compound  symmetry  case  functional  remark  substitution energy [eV]
La3ScO  R-3m  N_O center, substituted fraction x = 1/7  LDA  doubtful: it includes the strain energy of another functional's geometry  3.10
TiCu9In2  R-3m  Pb_In center, substituted fraction x = 1/8  r2SCAN  doubtful  0.82
Nb6WPd  I4/mmm  Mo_Nb center (next to 12 Nb, 1 Pd and 1 W), substituted fraction x = 1/24  r2SCAN  -  -0.05
Zr3AlC2 MAX phase  -  Mg_Al center, substituted fraction x = 1/6  HSE06  -  1.14
LaVN2  P31  P_N center, substituted fraction x = 1/18  r2SCAN  -  1.74
H4CuBO4Cl  P4/n  Al substituting for B, 1 in 4  SevenNet-0 (machine-learned potential)  -  -1.20
YCu6Ga6  C2/m  Hg_Ga center (site 3 of 3), substituted fraction x = 1/12  PBEsol  -  0.73
ordered CdS0.6Se0.4  Cm  As_S center (site 1 of 2), substituted fraction x = 1/9  r2SCAN  -  2.47